{"compound": "MoIrSe4", "space_group": "P2/m", "method": "rVV10", "average nearest-neighbor distance at the 6-coordinate Mo site [angstrom]": 2.604}
{"compound": "bromargyrite (silver bromide)", "method": "rSCAN", "calculated smallest direct gap [eV]": 3.019, "measured": "AgBr (phase not stated): smallest direct gap = 4.44 eV (4.2 K, exciton peak plus binding energy, optical absorption)"}
{"compound": "CdZnS2", "space_group": "P3m1", "method": "GW (G₀W₀@PBE)", "calculated band gap [eV]": 2.42}
{"compound": "W2CoPt", "space_group": "Pmm2", "system": "at 4 GPa", "method": "r²SCAN", "lattice parameter a [angstrom]": 2.689, "lattice parameter b [angstrom]": 4.354, "c-axis length [angstrom]": 4.794, "mass density [g/cm3]": 18.39, "⟨d_NN⟩ [angstrom]": 2.673, "minimum first-shell distance around Co [angstrom]": 2.660}